Computed values

When KCuPuBr5 (C2/c, No. 15) is calculated with r2SCAN+rVV10, the μ_0M_s is 0.22 T.
We ran r2SCAN meta-GGA on Ba3ScGa2O8 (C2/m, No. 12) and found that its μ_0M_s is 0.054 T.